{"compound": "gaseous [MnBr2]2", "method": "ωB97M-V//PBE0-D3(BJ)", "remark": "spin-contaminated; a ground state's spin is unsure", "energy of the undecet relative to the singlet [kJ/mol]": 6.5}
{"compound": "gaseous [FeCl3]2", "method": "ωB97M-V//PBE0-D3(BJ)", "remark": "spin-contaminated; a ground state's spin is unsure", "energy of the undecet relative to the singlet [kJ/mol]": 5.2}